Computed values

| Formula | Symmetry | Case | measured | Functional | Remark | Result |
|---|---|---|---|---|---|---|
| Fe2MnPt | Fm-3m | - | - | rVV10 | - | formation energy 0.06 eV per atom |
| ordered Sn0.25Ge0.75Se0.75Te0.25 | Pm | -1.2% biaxial strain in the (001) plane | - | LDA | - | calculated band gap 0.36 eV |
| chalcopyrite copper gallium disulfide | - | +1.5% uniaxial strain along [100] | unstrained CuGaS2 (chalcopyrite, I-42d): band gap = 2.44 eV | PBE0 | - | calculated band gap 2.82 eV |
| Te3 W1 | Cmcm | - | - | LDA | - | volume 24.2 Å³ per atom |
| Mo4 Ru1 Ti1 | C2/m | - | - | LDA | - | density of states within about 0.2 eV of the Fermi level 0.799 states/eV per atom |
| IrRh4 | I4/m | - | - | optB88-vdW | - | density of states within about 0.2 eV of the Fermi level 1.262 states/eV per atom |
| ordered Cd0.2Hg0.4Zn0.4Te | R3m | - | - | MACE-MPA-0+D3(BJ) (machine-learned potential) | - | lowest optical phonon at the zone centre (negative if imaginary) 17.37 cm⁻¹ |
| stannite-type CZGS | - | +3% uniaxial strain along [001] | - | vdW-DF-C09 | - | energy relative to the unstrained cell 3.085 meV/atom; uniaxial stress, positive in tension 1.800 GPa |
| Cl5 H1 Si2 | P21/c | at 1.5 GPa | - | vdW-DF2 | doubtful | mean electron effective mass 2.34 electron masses |
| Pt1 Se6 Sn1 Ti1 | P3m1 | +1% uniaxial strain along [1-100] | - | HSE06+D3(BJ) | doubtful | calculated band gap 0.32 eV |
| wurtzite mercuric telluride | - | - | HgTe (zincblende, F-43m): band gap = 0.0 eV (298 K, zero-gap, direct) | AM05 | - | calculated band gap 0.00 eV |
| BaCaMg4P4 | Cmmm | - | - | PET-OMAD-S (machine-learned potential) | - | lowest optical phonon at the zone centre (negative if imaginary) 16.60 cm⁻¹ |